Calculated properties

When Na2Co3F8 [R-3m] is calculated with GGA-PBEsol, the magnetic moment is 0.69 μB per atom.